Calculated properties

r2SCAN+rVV10 run on V,N-codoped polar orthorhombic HfO2 (Pca2₁) with V on 6.25% of cation sites and N on 3.12% of anion sites, stress-free, Hf30V2O62N2 SQS supercell, one configuration finished: mean Bader net atomic charge on vanadium = 2.19 e, mean Bader net atomic charge on hafnium = 2.73 e, mean Bader net atomic charge on oxygen = -1.35 e, mean Bader net atomic charge on nitrogen = -1.19 e